1. tetragonal BaTiO3 (P4mm), Pt on Ti's site: DD-RSH-CAM (remark: the perfect host is probably unstable at 0 K; this charge state isn't settled) distance from the Pt atom to its nearest neighbour, O (charge +4) 1.87 Å, displacement of the Pt atom from the lattice site (charge +4) 0.19 Å, distance from the Pt atom to its nearest neighbour, O (charge +1) 1.91 Å, displacement of the Pt atom from the lattice site (charge +1) 0.19 Å, distance from the Pt atom to its nearest neighbour, O (charge 0) 1.98 Å, displacement of the Pt atom from the lattice site (charge 0) 0.17 Å
2. gaseous Rh(iPr-amd), name: (N,N'-diisopropylacetamidinato)rhodium: binary-encounter-Bethe (BEB) theory on Hartree-Fock orbitals with an ωB97M-V threshold (remark: not checked against measurements; a ground state's spin is unsure; spin-contaminated) total electron-impact ionization cross section at 8 eV 0.459 Å², total electron-impact ionization cross section at 10 eV 1.39 Å², total electron-impact ionization cross section at 12 eV 2.63 Å², total electron-impact ionization cross section at 15 eV 5.51 Å²
3. acetylacetone (enol) adsorbed on fluorinated hexagonal La2O3(0001), with 15.0 F per nm², associative (non-dissociative) adsorption at 0.83 nm⁻²: RPBE-D3//r2SCAN+rVV10 (remark: not checked against measurements; one of several forms of this termination; the surface is metastable, as it has a lower form) adsorption energy (negative if bound) -0.91 eV
4. alpha-GaN, (Be_i + Mn_Ga) complex, most favourable atomic arrangement for each defect charge: HSE06 hybrid DFT (remark: not checked against measurements) change in formation energy at a hydrostatic volume change of -1.5% (charge +2, Fermi level at the valence band top) 157 meV, change in formation energy at a hydrostatic volume change of +1.5% (charge +2, Fermi level at the valence band top) -154 meV, change in formation energy at -2% biaxial strain in the (001) plane (charge +2, Fermi level at the valence band top) 453 meV, change in formation energy at +2% biaxial strain in the (001) plane (charge +2, Fermi level at the valence band top) -191 meV, change in formation energy at -1% strain under uniaxial stress along [100] in the most favourable orientation (charge +2, Fermi level at the valence band top) 150 meV, change in formation energy at +1% strain under uniaxial stress along [100] in the most favourable orientation (charge +2, Fermi level at the valence band top) -8 meV
5. zinc-blende InP (F-43m), (V_P + S_P) complex, charge +1, spin 1/2, about C1 symmetry, nucleus: In with 3 P at 2.56 to 2.60 Å and 1 In at 3.22 Å, with the most spin: HSE06 hybrid DFT (remark: this charge is never the stable one) net spin on the atom (in its Voronoi cell) 0.271 electrons, net s spin on the atom (in its PAW sphere) 0.075 electrons, net p spin on the atom (in its PAW sphere) 0.151 electrons, net d spin on the atom (in its PAW sphere) 0.005 electrons
6. C1 W2 (P-31m), vacancy-assisted Nb migration, substitutional on the W site, paired with a W vacancy, chemical potentials limited by the elemental phases or spontaneous vacancy formation, competing compounds neglected: r2SCAN meta-GGA (remark: this method missed its lab check; diffusion in real samples may be far faster) activation energy of diffusion with equilibrium vacancies (W-rich) 4.44 eV, activation energy of diffusion with equilibrium vacancies (C-rich) 4.40 eV
7. amorphous multicomponent oxide with In, Ga and Zn cations in a mole ratio of 5:1:6, O atom (neighbours Zn at 2.01 Å (which has 5 O), Zn at 2.02 Å (4 O), Zn at 2.12 Å (4 O), In at 2.21 Å (5 O)), pristine, quenched model 7, 1 eV broadening, energies calibrated against the measured ZnO peak: r2SCAN with a full core hole (remark: not checked against measurements; a learned potential made the glass) peak cross-section of the O K-edge absorption (1st of 2 peaks) 1.01 Mb, peak cross-section of the O K-edge absorption (2nd of 2 peaks) 0.77 Mb
8. aqueous cleavage of the Si-As bond of SiH2(OH)-AsH2 (a cluster model of arsenic-doped silicon) by acid hydrolysis with H3O⁺, 1 M etchant, 3 more waters treated explicitly, associative channel: DLPNO-CCSD(T)/CBS//B3LYP-D4 plus ωB97M-V/SMD solvation (remark: this method missed its lab check; the change with temperature is unreliable; probably too high, as the hydronium must stay beside the bond) log10 of the Eyring rate per bond in s⁻¹ (80 °C, 1 mol/L of etchant) -2.5, log10 of the Eyring rate per bond in s⁻¹ (160 °C, 1 mol/L of etchant) -1.5
9. reaction Hf(N(CH3)2)4(NH)* + H* → Hf(N(CH3)2)3(NH)* + HN(CH3)2* on Hf/N-terminated HfN(100): rev-vdW-DF2 (remark: this method missed its lab check; a much lower path may exist) activation barrier from the separately adsorbed reactants 1.91 eV
10. ferroelectric orthorhombic HfO2, (Ta_Hf + Sr_Hf) complex, charge 0, spin 1/2, about C1 symmetry, nucleus: Hf with 7 O at 2.01 to 2.31 Å, 2.08 Å from the atom with the most spin: DD-PBE0 on HSE06 geometries (remark: this charge is never the stable one; the electron may be partly the host's own; the isotropic part lacks core polarization) isotropic ¹⁷⁷Hf hyperfine coupling a -24.0 MHz, axial ¹⁷⁷Hf hyperfine coupling b (A∥ = a + 2b) -0.92 MHz
11. w-AlN, Sb_N, overall spin moment 0 μB when the defect charge is 0, 1 μB when it is -1: r2SCAN meta-GGA (remark: one charge would lose its carrier to a band; from an extrapolated curve; such values missed their lab check) relaxation energy (charge -1, from the geometry of charge 0) 1.17 eV, Huang Rhys factor (charge -1, from the geometry of charge 0) 25
12. α-quartz SiO2 (P3221), Mg on Si's site next to Sn on Si's site, charge -1, spin 1/2, about C1 symmetry, nucleus: Si with 4 O at 1.60 to 1.62 Å, 4.62 Å from the atom with the most spin: r2SCAN on HSE06 geometries (remark: HSE06, which gave the structure, may spread the hole too far; the isotropic part lacks core polarization) isotropic ²⁹Si hyperfine coupling a 1.05 MHz, axial ²⁹Si hyperfine coupling b (A∥ = a + 2b) -0.07 MHz
13. amorphous multicomponent oxide with In, Ga and Zn cations in a mole ratio of 1:1:4, Zn atom (bonded to 4 O; 3.89 Å from the defect) at an O vacancy (charge 0; the missing O was bonded to 2 Ga and 2 Zn; nearest metals Ga at 1.5 Å, Ga at 1.6 Å, Zn at 2.5 Å, Zn at 2.8 Å and Zn at 3.3 Å): r2SCAN meta-GGA (remark: such values missed their lab check; a learned potential made the glass; includes a lasting rearrangement of the glass) quadrupole coupling C_Q of ⁶⁷Zn -11.2 MHz, field-gradient asymmetry η 0.76
14. amorphous multicomponent oxide with In, Ga and Zn cations in a mole ratio of 3:2:1, Ga atom (bonded to 4 O at 1.81 to 1.89 Å), sample 7, generated by quenching, no defect introduced: r2SCAN with semicore states (remark: such values missed their lab check; a learned potential made the glass) quadrupole coupling C_Q of ⁷¹Ga -20.7 MHz
15. ligand-exchange pathway from ZrCl4 + Ga(CH3)3 to Zr(CH3)Cl3 + Ga(CH3)2Cl in the gas phase: collision-limit rate theory on PW6B95-D3(BJ)//ωB97X-D3(BJ) (remark: not checked against measurements; no saddle was found, and the real rate may be far lower) log10 of an upper bound on the rate constant in cm³ molecule⁻¹ s⁻¹ (100 °C, high-pressure limit) -13.4, log10 of an upper bound on the rate constant in cm³ molecule⁻¹ s⁻¹ (200 °C, high-pressure limit) -12.3, log10 of an upper bound on the rate constant in cm³ molecule⁻¹ s⁻¹ (300 °C, high-pressure limit) -11.6, log10 of an upper bound on the rate constant in cm³ molecule⁻¹ s⁻¹ (400 °C, high-pressure limit) -11.0
16. reaction Ir(C2H4)2(acac)* + H* → Ir(C2H4)2* + Hacac* on Ir(211), Hacac: acetylacetone (enol), acac: acetylacetonate: rev-vdW-DF2 (remark: this method missed its lab check; DFT didn't follow the whole path) activation barrier from the separately adsorbed reactants 0.81 eV
17. fragmentation of acac* into CH3CCHC(CH3)O* and O* on the Al-terminated (100) surface of NiAl, acac: acetylacetonate: r2SCAN+rVV10//rev-vdW-DF2 (remark: not checked against measurements) reaction energy (each species adsorbed separately) -1.04 eV
18. O vacancy close to the Ge(001)/HfO2 interface, 0.2 Å into the amorphous HfO2 from interface 2, the lower (001) face of Ge against HfO2, at a site bonded to 2 Ge + 1 Hf: HISS (remark: one site in one model; one charge is only metastable; includes a wider rearrangement of the stack; the carrier is trapped on other atoms nearby; the same calculation in HSE06 missed its lab check) transition level above valence band of Ge (+1/0) -0.87 eV
19. TiB2 (P6/mmm), dissolved Re, rich limits set by the pure elements or spontaneous vacancies, ignoring other compounds: PBEsol on r2SCAN geometries (remark: the same calculation in r2SCAN missed its lab check; may not be converged with the cell's size; this route is in doubt) equilibrium activation energy of diffusion by Ti vacancies, from its most stable site (Ti-rich) 12.10 eV, equilibrium activation energy of diffusion by Ti vacancies, from its most stable site (B-rich) 8.72 eV
20. C1 Nb1 (Fm-3m), Hf_Nb: r2SCAN meta-GGA (remark: not checked against measurements) solution energy (against bulk Hf and bulk Nb) -0.96 eV
21. the gas-phase abstraction Pt(acac)2 + Cl → Pt(CH3C(O)CHC(CH2)O)(acac) + HCl, acac: acetylacetonate: PBE0-D3(BJ)//ωB97X-D3(BJ) (remark: the same calculation in ωB97M-V missed its lab check on transition metals' reaction enthalpies) reaction enthalpy at 298 K -44.7 kJ/mol
22. amorphous gallium zinc oxide with an atomic Ga:Zn ratio of 1:2, O atom (bonded to 2 Ga and 1 Zn at 1.84 to 1.94 Å), sample 4, generated by quenching, no defect introduced: r2SCAN with semicore states (remark: such values missed their lab check; a learned potential made the glass) quadrupole coupling C_Q of ¹⁷O 5.58 MHz
23. a free-standing (-111) film of 6 cation layers cut from monoclinic (P21/c) ZrO2, with 2 H2O taken up on each face, doped with 1 Sr for Zr and 1 O vacancy per 44 Å² cell, dopants in the middle layers: PBEsol on r2SCAN+rVV10 geometries (remark: not checked against measurements) solution energy (taking up rock-salt SrO and giving off monoclinic ZrO2) 1.371 eV per Sr
24. gaseous IrCp(CO)(thf), name: carbonyl(cyclopentadienyl)(tetrahydrofuran)iridium: ωB97M-V without VV10//ωB97X-D3(BJ) dipole moment 4.51 D
25. monolayer ZrSe2 on a polar monolayer of α-In2Se3-type Ga2Se3, 1×1 on 1×1 cells, the polar layer strained to fit, as the polar layer's dipole switches from away from ZrSe2 to toward it: rev-vdW-DF2 (remark: not checked against measurements; rough, as the gap is nearly or fully closed) change in the electrostatic potential step (vacuum above minus below) 1.844 V
26. N1 Nb1 (P-6m2), Ta_i: PBEsol on r2SCAN geometries (remark: not checked against measurements; the whole cell distorts, so it may depend on the cell's size; it pushes an atom of Nb off its site) solution energy (against bulk Ta) 11.31 eV
27. monoclinic ZrO2, (Sr_Zr + F_O) complex, charge 0, spin 1/2, on the O site with 3 Zr at a mean 2.09 Å, about C1 symmetry, nucleus: Zr with 7 O at 2.03 to 2.44 Å, 2.05 Å from the atom with the most spin: PBEsol on HSE06 geometries (remark: this charge is never the stable one) quadrupole coupling eQVzz/h of ⁹¹Zr 29.7 MHz, net spin on the atom (in its Voronoi cell) -0.012 electrons
28. CHCHNH* → CHCHN* + H* on the Al-terminated Ni2Al3(10-11) surface: harmonic transition-state theory on RPBE//rev-vdW-DF2 log10 of the forward rate constant in s⁻¹ (200 °C) -4.8, log10 of the forward rate constant in s⁻¹ (300 °C) -1.6, log10 of the forward rate constant in s⁻¹ (400 °C) 0.6, log10 of the backward rate constant in s⁻¹ (300 °C, per site at unit coverages) -0.3
29. the product complex of the gas-phase ligand exchange CoCl2 + Al(N(CH3)2)3 → Co(N(CH3)2)Cl + Al(N(CH3)2)2Cl, quartet: ωB97X-D3(BJ) Al-Cl distance (bond that the reaction forms) 2.13 Å, Al-Cl Mayer bond order (bond that the reaction forms) 1.16
30. Mo (Im-3m), random substitution of molybdenum by bromine, defect-to-lattice-site ratio 3.0:100: r2SCAN on PBEsol geometries density of states at the Fermi level 0.56 states/(eV atom)
31. InF3(01-12), ligand transfer F* + Zn(C2H5)2 → C2H5* + ZnF(C2H5), which hands C2H5 to a top In atom (originally bonded to 6 F), A = 1.17 nm² per surface cell: r2SCAN+rVV10 (remark: other bonds change too; the saddle may be that of another motion) Bader charge of the reacting F atom at the transition state -0.77 e, Bader charge of the reacting Zn atom at the transition state 1.06 e, Bader charge of the reacting C atom at the transition state -0.24 e
32. amorphous GeSe2, one CH4 molecule, at one cell's bottleneck, centred 1.84 Å from the nearest atom of the undisturbed glass, closest contact H to Se 2.52 Å: PBE0-D3(BJ) on r2SCAN+rVV10 geometries (remark: not checked against measurements; a learned potential made the glass; the gas only turns or shifts at the saddle; the barrier is only a lower bound for its path; a lower path may be missing; counted from a lower form of the glass) barrier to diffusion (highest point of the easiest path through the glass, relative to the lowest site) 1.20 eV